First-principles data

Within v2-sregTM, Ca4GeTe5 (No. 79) is found to have a hole conductivity effective mass (directional harmonic mean) of 0.741 m₀.

Within LDA, AgPbTeF (P4/nmm) is found to have a hole conductivity effective mass (directional harmonic mean) of 0.292 m₀.

BeZn5Se6 (No. 156) was studied in SOGGA, where its hole conductivity effective mass (directional harmonic mean) equals 0.298 m₀.

YScV2O8 (No. 82) was studied in mBJ (remark: doubtful), where its hole conductivity effective mass (directional harmonic mean) equals 2.304 m₀.

Ag2Ga2SeSTe2 (No. 5) was studied in r²SCAN, where its hole conductivity effective mass (directional harmonic mean) equals 0.328 m₀, its highest Gamma-point phonon wavenumber of the calculated cell equals 319.0 1/cm and its ΔH_mix relative to AgGaSeTe (I212121) and AgGaSTe (I212121) equals -0.634 meV per atom.

Mg2GeSiP4 (I-4) was studied in mTASK, where its hole conductivity effective mass (directional harmonic mean) equals 0.413 m₀.

Within r²SCAN, B2Si3GeP2 (C2) is found to have a hole conductivity effective mass (directional harmonic mean) of 0.268 m₀, a highest Gamma-point phonon wavenumber of the calculated cell of 760.1 1/cm and a ΔH_mix relative to BSi2P (I-42d) and BGe2P (I-42d) of 1.490 meV per atom.

Within r²SCAN, BaAg2SeTe (P3m1) is found to have a hole conductivity effective mass (directional harmonic mean) of 0.299 m₀.

Within GGA-PBEsol, KNaBa2Br6 (No. 146) (remark: doubtful) is found to have a hole conductivity effective mass (directional harmonic mean) of 1.426 m₀.

Y4Se3SCl4 (No. 42) was studied in r²SCAN (remark: doubtful), where its hole conductivity effective mass (directional harmonic mean) equals 0.794 m₀.

Na3H2F (No. 71) was studied in r²SCAN, where its hole conductivity effective mass (directional harmonic mean) equals 1.732 m₀.

Within r²SCAN, KBaSeBr (No. 123) (remark: doubtful) is found to have a hole conductivity effective mass (directional harmonic mean) of 0.568 m₀.

Within r²SCAN+rVV10, Cs2KNaOAt2 (No. 71) (remark: doubtful) is found to have a hole conductivity effective mass (directional harmonic mean) of 2.536 m₀.

Within TASK, AgInGeO4 (No. 82) (remark: doubtful) is found to have a hole conductivity effective mass (directional harmonic mean) of 4.001 m₀.

Within r²SCAN, SrPb4SeS4 (No. 44) is found to have a hole conductivity effective mass (directional harmonic mean) of 0.236 m₀, a highest Gamma-point phonon wavenumber of the calculated cell of 235.0 1/cm and a ΔH_mix relative to SrPb4Se5 (Immm) and SrPb4S5 (Immm) of -0.231 meV per atom.

Within PBEsol+D3, CuAgSi2N2O2 (No. 6) is found to have a hole conductivity effective mass (directional harmonic mean) of 0.658 m₀.

Within HSE, Fr2Na3I2Cl3 (Cm) (remark: doubtful) is found to have a hole conductivity effective mass (directional harmonic mean) of 1.656 m₀.

SrPbNb2O8 (No. 12) was studied in LDA (remark: doubtful), where its hole conductivity effective mass (directional harmonic mean) equals 2.674 m₀.

Sr5N2S2 (No. 12) was studied in GGA-PBEsol, where its hole conductivity effective mass (directional harmonic mean) equals 2.091 m₀, its GH equals 26.02 GPa, its Hill-averaged Young's modulus equals 67.02 GPa, its Poisson's ratio (Voigt–Reuss–Hill average) equals 0.288, its longitudinal wave speed cL in a polycrystal equals 4.667 km/s and its transverse acoustic velocity vT in polycrystalline form equals 2.546 km/s.

MgHgZnCdTe4 (No. 8) was studied in GLLB-SC, where its hole conductivity effective mass (directional harmonic mean) equals 0.230 m₀.

Within r²SCAN, RbK2LuBr6 (No. 146) (remark: doubtful) is found to have a hole conductivity effective mass (directional harmonic mean) of 7.745 m₀.

Within r²SCAN+D3(BJ), Sr2ZnO2ClBr (No. 107) is found to have a hole conductivity effective mass (directional harmonic mean) of 0.728 m₀.

Na3Ba2CaP2Bi (No. 38) was studied in r²SCAN, where its hole conductivity effective mass (directional harmonic mean) equals 0.371 m₀.

Within WC, Mg2SrS3 (No. 164) is found to have a hole conductivity effective mass (directional harmonic mean) of 0.458 m₀.